DFT results

r2SCAN predicts that Sc3TiSn2N2 (space group P3m1) has an electronic density of states near the Fermi level (within about 0.2 eV) of 0.384 states/eV per atom.
MVS predicts that PbCdAu₂S₃Te (space group No. 8) (remark: doubtful: the cell's symmetry or starting geometry may have kept it from a lower structure) has an electronic density of states near the Fermi level (within about 0.2 eV) of 0.373 states/eV per atom.
PBEsol gives Ni₃P₂ (space group No. 115) (+3% uniaxial strain along [100]) an electronic density of states near the Fermi level (within about 0.2 eV) of 0.722 states/eV per atom, an E_strain of 1.975 meV per atom and a uniaxial tensile stress (negative in compression) of 1.460 GPa.
PBEsol gives AgCu3Au3In (space group P-6m2) (at 3 GPa) an electronic density of states near the Fermi level (within about 0.2 eV) of 0.233 states/eV per atom.